Simulation summary

crystal & case & method & remark & nuclear quadrupole coupling constant C_Q of ¹⁷O [MHz] \\
\hline
low-density a-InGaZnO$_4$ (ρ = 4.75 g/cm³) & O atom (bonded to 1 Ga and 2 Zn; 3.24 Å from the defect) at an O vacancy (charge +2; the missing O was bonded to 1 In, 1 Ga and 1 Zn; nearest metals In at 2.4 Å, Zn at 2.5 Å, Ga at 3.0 Å, Ga at 3.4 Å and Zn at 3.8 Å) & HSE06 on r²SCAN geometries & such values missed their lab check; a learned potential made the glass; includes a lasting rearrangement of the glass & 5.08 \\